Simulation summary

Formula & Case & Theory & Remark & ΔE of dissociation at 0 K [eV] \\
\hline
gas-phase dissociation NiPr⁺ (rearranged) → iPr⁺ + N & parent molecule: isopropylnitrene & ωB97M-V//ωB97X-D3(BJ) & not checked against measurements & 4.00 \\
gas-phase dissociation SnMe3(NHtBu)⁺ → SnMe3⁺ + NHtBu & - & ωB97M-V//ωB97X-D3(BJ) & not checked against measurements & 2.05 \\
gas-phase dissociation ZnMe(NHMe)⁺ → ZnMe + NHMe⁺ (rearranged) & - & ωB97M-V//ωB97X-D3(BJ) & not checked against measurements & 1.34 \\
gas-phase dissociation GaMe2(OH)⁻ → GaMe(OH)⁻ + CH3 & - & ωB97M-V//ωB97X-D3(BJ) & not checked against measurements; the ion is at best metastable & 1.71 \\
reaction AsH$_2$(SH)⁺(g) → AsH$_2$(g) + SH⁺(g) & - & ωB97M-V//ωB97X-D3(BJ) & not checked against measurements & 3.80 \\
gas-phase dissociation B(vinyl)3⁺ → B(vinyl)2⁺ + C2H3 & - & ωB97M-V//ωB97X-D3(BJ) & not checked against measurements & 1.82 \\
gas-phase dissociation GaMe2(CF3)⁻ → GaMe2 + CF3⁻ & - & ωB97M-V//ωB97X-D3(BJ) & not checked against measurements & 2.10 \\
gas-phase dissociation Sn(tBu)(NMe2)3⁻ → Sn(NMe2)3⁻ + tBu & - & ωB97M-V//ωB97X-D3(BJ) & not checked against measurements & 0.08 \\
TaCl$_3$(OH)⁺ → TaCl$_3$⁺ + OH (gas phase) & - & ωB97M-V//ωB97X-D3(BJ) & not checked against measurements & 5.72 \\
MoF$_5$(NH$_2$)⁺ → MoF$_5$⁺ + NH$_2$ (gas phase) & - & ωB97M-V//ωB97X-D3(BJ) & not checked against measurements & 1.94 \\
reaction YH$_3$⁺(g, rearranged) → YH$_2$⁺(g) + H(g) & - & ωB97M-V//ωB97X-D3(BJ) & not checked against measurements & 1.79 \\
the gas-phase dissociation C2H5I⁺ → C2H5 + I⁺ & parent molecule: iodoethane & ωB97M-V//ωB97X-D3(BJ) & not checked against measurements & 3.48 \\
the gas-phase dissociation ZnCl2(AsH3)⁻ → ZnCl(AsH3)⁻ (as loosely held pieces) + Cl & - & ωB97M-V//ωB97X-D3(BJ) & not checked against measurements & 3.26 \\
gas-phase dissociation InMe3(thf)⁻ (in loosely held pieces) → InMe2(thf) + CH3⁻ & thf: tetrahydrofuran & ωB97M-V//ωB97X-D3(BJ) & not checked against measurements; the ion is at best metastable; a dipole-bound anion wouldn't show in this basis & 2.69 \\
the gas-phase dissociation Ru(CO)2(PF3)⁺ → Ru(CO)(PF3)⁺ + CO & - & ωB97M-V//ωB97X-D3(BJ) & not checked against measurements; far from the other functionals & 1.60 \\
the gas-phase dissociation Ge(OH)3⁻ → Ge(OH)2⁻ + OH & - & ωB97M-V//ωB97X-D3(BJ) & not checked against measurements & 4.50 \\